At the HSE12s level, matlockite-type BaFCl in P4/nmm (+1.2% shear strain between [001] and [110]) (remark: without LO-TO splitting) shows a highest-frequency Γ mode without LO–TO splitting of 284 cm-1.
According to r2SCAN meta-GGA, LaLu<sub>3</sub>O<sub>6</sub> in Pmn2<sub>1</sub>, orthorhombic (-1% biaxial strain parallel to (100)) has a strain energy per atom of 2.308 meV per atom and an average in-plane stress (σ<sub>xx</sub> + σ<sub>yy</sub>)/2 (tensile > 0) of -2.881 GPa.
At the EAM (force field) level, Mo<sub>3</sub>Cu in P2/m, monoclinic (remark: without LO-TO splitting) shows a highest-frequency Γ mode without LO–TO splitting of 271 cm-1.
At the rev-vdW-DF2 level, A15 V<sub>3</sub>Pd shows a density of electronic states g(E) within roughly 0.2 eV on either side of the Fermi level of 1.640 states/eV per atom.
According to DFT (PBEsol), CaYC<sub>4</sub> in Cmmm, orthorhombic has a mean atomic volume of 14 A^3/atom.
At the r2SCAN meta-GGA level, Sc3Cu2Zn in P4/mmm (-0.5% uniaxial strain along [110]) shows a lattice constant a of 3.244 angstrom, a length of lattice vector c of 9.934 angstrom, a calculated density of 5.201 g/cm3, an average distance from each atom to its closest neighbor of 2.804 angstrom, a shortest Cu nearest-neighbour distance of 2.783 angstrom and a d<sub>max</sub> from Cu to its first coordination shell of 2.829 angstrom.
According to HSE06 hybrid DFT, Hg<sub>3</sub>Zn<sub>3</sub>Se<sub>2</sub>S<sub>2</sub>Te<sub>2</sub> in Cm, monoclinic (remark: doubtful: it includes the strain energy of another functional's geometry) has a ΔH<sub>mix</sub> relative to Hg<sub>3</sub>Zn<sub>3</sub>Se<sub>4</sub>Te<sub>2</sub> (Cm) and Hg<sub>3</sub>Zn<sub>3</sub>S<sub>4</sub>Te<sub>2</sub> (Cm) of -6.225 meV per atom.
At the PET-MAD-S 1.6 (machine-learned potential) level, TiV<sub>2</sub>Ru in F-43m, cubic shows a Voigt–Reuss–Hill shear modulus of 50.11 GPa, a Young's modulus (Voigt–Reuss–Hill average) of 136.6 GPa, an elastic stiffness coefficient c<sub>11</sub> of 290.3 GPa, an elastic stiffness coefficient c<sub>12</sub> of 103.3 GPa, an elastic stiffness coefficient c<sub>44</sub> of 32.12 GPa and a Poisson's ratio ν<sub>H</sub> in the Hill approximation of 0.363.
At the BEEF-vdW level, FrBe<sub>2</sub>BO<sub>3</sub>F<sub>2</sub> in R32, rhombohedral shows an elastic stiffness coefficient c<sub>13</sub> of 23.49 GPa, an elastic stiffness coefficient c<sub>33</sub> of 46.91 GPa, an elastic stiffness coefficient c<sub>44</sub> of 18.74 GPa, a Poisson's ratio ν<sub>H</sub> in the Hill approximation of 0.242, a polycrystalline longitudinal sound velocity of 4.856 km s⁻¹ and a transverse elastic wave velocity in the polycrystal of 2.835 km s⁻¹.
According to SCAN+rVV10, H<sub>3</sub>OI in R3m, rhombohedral (remark: doubtful: it relaxed to a cell whose proportions differ from the given one's by over 8%) has a mean atomic volume of 16 A^3/atom.
According to TPSS, K2PbBr4 in C2/m (remark: doubtful: it includes the strain energy of another functional's geometry) has an enthalpy of formation of -1.5 eV per atom.
According to r2SCAN meta-GGA, Sr<sub>3</sub>Ga<sub>2</sub>SnSi in Imm2, orthorhombic (under +0.75% shear between [001] and [100]) has a density of electronic states g(E) within roughly 0.2 eV on either side of the Fermi level of 0.277 states/eV per atom, a strain energy per atom of 0.159 meV per atom and a τ<sub>shear</sub> of 0.233 GPa.
According to AM05, In<sub>2</sub>AlSb<sub>3</sub> in Cm, monoclinic (remark: doubtful: it includes the strain energy of another functional's geometry) has an enthalpy of formation of -0.1 eV per atom.
At the DFT (PBEsol) level, ordered Ba<sub>2</sub>PI<sub>0.5</sub>Br<sub>0.5</sub> in P2/m, monoclinic shows an enthalpy of formation of -1.6 eV per atom.
According to SCAN, ZrMoN in P4/nmm has a theoretical band gap of 0.0 eV.
At the DFT-LDA level, Na<sub>2</sub>GeCl<sub>4</sub> in Cmmm, orthorhombic shows a CBM effective mass of 0.62 m₀.